First-principles data

r²SCAN run on La3Ru2Sn2 [Immm] finished: real part of the dielectric constant at a wavelength of 633 nm = 3.3, imaginary part of the relative permittivity at 633 nm = 15
r²SCAN run on Cs2Pd(N3)4 [P21/c] finished: Cs 5p orbital occupancy per atom = 6.0, occupied Cs 5p band centre relative to the VBM = -7.34 eV, Pd 4d orbital occupancy per atom = 8.8, occupied Pd 4d band centre relative to the VBM = -1.83 eV, N 2p orbital occupancy per atom = 3.2, occupied N 2p band centre relative to the VBM = -4.90 eV
r2SCAN+rVV10 run on YSb3S6 [P21/m] finished: electron band mass = 0.59 m0
r2SCAN+rVV10 shifted to the HSE06 gap run on RbTaOI4 [C2] finished: refractive index along the b axis at 589 nm = 2.32, refractive index at 589 nm approximately along c* = 2.75, 589 nm refractive index along an indicatrix axis inclined at 3° to a = 3.16
r2SCAN+rVV10 run on NaTlPo [P4/nmm] finished: mean net atomic charge of Na from Bader analysis = 0.81 e, mean net atomic charge of Tl from Bader analysis = 0.29 e, mean net atomic charge of Po from Bader analysis = -1.10 e
r²SCAN run on Zr3Pt2AuAl3 [P-62m] finished: wavelength of the dip in R(λ) = 600 nm, reflectivity at the dip = 54 %
r²SCAN run on RbRhSe2 [R-3m] finished: B/G = 1.84, longitudinal sound velocity = 4.11 km/s, sound velocity vT (shear mode) = 2.30 km/s, average sound velocity = 2.56 km/s, characteristic Debye temperature Θ = 264 K, glass limit of κ_lat = 0.58 W/m-K
r²SCAN run on SrYb(CN2)Cl2 [Cm] finished: theoretical smallest direct gap including spin–orbit coupling (SOC) = 0.53 eV